First-principles data

We ran rigid-ion Morse (force field) on Ca3ZnO4 (Pm) and found that its volume is 15.5 Å³ per atom.